formula & symmetry & case & theory & remark & surface energy σ [J m-2] \\
\hline
ordered In$_{0.75}$Ga$_{0.25}$N (11-1) surface & #8 & - & r2SCAN+rVV10 & - & 1.64 \\
Pb1 Pt8 (411) surface & #139 & - & r2SCAN & - & 1.38 \\
S5 Te4 (100) surface & #5 & - & r2SCAN+rVV10 & - & 0.19 \\
As2 Ca1 Li4 (10-11) surface & #166 & - & r2SCAN+rVV10 & - & 0.71 \\
Cu2 La2 Pb1 (061) surface & #65 & - & r2SCAN & - & 0.87 \\
Ti4NiCd2 & I4/mmm & (001) surface & r2SCAN & - & 0.92 \\
SrAl2ThO6 & I4/mmm & (101) surface & r2SCAN & - & 1.58 \\
Al4 Co3 Fe1 (110) surface & #229 & NM calculation & r2SCAN & - & 2.66 \\
ordered Mg$_{0.8}$Cd$_{0.2}$Te (01-11) surface & #156 & - & r2SCAN+rVV10 & perhaps lowered by a distortion & 0.49 \\
As16 Ga14 Mn1 Si1 (011) surface & #8 & - & r2SCAN & - & 0.70 \\
F6 S1 (0001) surface & #164 & - & r2SCAN+rVV10 & - & 0.11 \\
Bi2 O13 Ti5 (20-3) surface & #2 & - & r2SCAN+rVV10 & - & 1.12 \\
Ba2 O5 Rb1 V1 (100) surface & #140 & - & r2SCAN & - & 0.56 \\
Ba3 S7 Sn1 Ti1 (20-21) surface & #173 & - & r2SCAN & - & 0.48 \\
Co3 Si7 (110) surface & #229 & NM calculation & r2SCAN & - & 1.73 \\
KSnCl3 & Pna21 & (100) surface & r2SCAN+rVV10 & - & 0.19 \\